Simulation summary

When hafnium carbide (Fm$\bar{3}$m) (on the lattice of TaC) is calculated with r2SCAN, the near-Fermi-level density of states (DOS, window half-width ≈ 0.2 eV) is 0.128 states/eV per atom.

When SrSnSi$_{2}$ (strontium tin silicide) (P4/mmm) (at 0.5 GPa) is calculated with PBE+SOC, the near-Fermi-level density of states (DOS, window half-width ≈ 0.2 eV) is 0.385 states/eV per atom.

We ran LDA on half-Heusler ScNiSb and found that its bulk modulus B$_{0}$ is 132 GPa.

When Sn$_{2}$PbSi$_{5}$ (tin lead silicide) (Cmm2) is calculated with PBEsol, the near-Fermi-level density of states (DOS, window half-width ≈ 0.2 eV) is 0.092 states/eV per atom.

When Li3Ag3Sn2 (Pmm2) (-1.5% biaxial strain in the (001) plane) is calculated with PBE, the longest Li bond length in the first coordination shell is 3.031 Å and the strain perpendicular to the (001) plane is 1.288 %.

When Pb2SSe (P4/mmm) (+2% uniaxial strain along [001], other dimensions held) is calculated with PBEsol, the mean distance to the closest neighbouring atom is 3.004 Å, the minimum distance from S to its nearest neighbors is 3.004 Å and the longest S bond length in the first coordination shell is 3.062 Å.

We ran PET-MAD-S 1.6 (machine-learned potential) on InGa$_{2}$Al$_{2}$P$_{5}$ (indium gallium aluminum phosphide) (R3m) (-1.5% biaxial strain in the (11-20) plane) and found that its V/N is 21 A^3/atom.

When a 2D form of HfZrS$_{2}$Se$_{2}$ (+1% biaxial strain in its plane) is calculated with PBEsol, the strain energy is 1.862 meV per atom and the average in-plane stress (tensile positive) is 0.857 N/m.

We ran EAM (force field) on intermetallic Al$_{2}$Co (P4/mmm) (remark: doubtful: the cell's symmetry or starting geometry may have kept it from a lower structure) and found that its bulk modulus B$_{0}$ is 97 GPa.

We ran PBE+D3 on Li$_{16}$Sb$_{2}$N$_{8}$O (R$\bar{3}$) and found that its orientationally averaged effective hole mass (harmonic average) is 0.853 m_0.

We ran PBEsol on a 2D form of germanium monosulfide (+1% biaxial strain in its plane) and found that its E$_{vac}$ − E$_{CBM}$ is 3.3 eV.

We ran PET-OMat-S (machine-learned potential) on Ga$_{6}$PAs$_{5}$ (P3m1) and found that its elastic modulus C$_{44}$ is 35.31 GPa, its Voigt-Reuss-Hill Poisson ratio ν$_{VRH}$ is 0.237, its empirically estimated Vickers hardness is 5.986 GPa, its polycrystalline longitudinal sound velocity is 4.848 km s⁻¹, its polycrystalline transverse sound velocity is 2.847 km s⁻¹ and its Debye temperature from elastic wave velocities is 328.9 K.